VTaTi2Ge4Si4 [C222, #21] | DFT (LDA) (remark: doubtful: it includes the strain energy of another functional's geometry) | ΔH_mix relative to TiTaGe2Si2 (F222) and TiVGe2Si2 (F222) 1.469 meV per atom